DFT results

r2SCAN+rVV10 gives FrNdHgPoTe2 (Cmcm) a theoretical density of 7.17 g/cc.

r2SCAN gives NaTaWN4 (Pna2_1) a theoretical density of 6.05 g/cc, an energy relative to competing phases of 56 meV/atom and an E_coh per atom of 5.95 eV per atom.

r2SCAN+U gives Sr2CrRuO6 (P4/mcc) a theoretical density of 5.98 g/cc and an energy relative to competing phases of 26 meV/atom.

r2SCAN+rVV10 gives Bi2Mg10Te7 (P2_1) a theoretical density of 4.17 g/cc, an energy relative to competing phases of 52 meV/atom and an E_coh per atom of 2.93 eV per atom.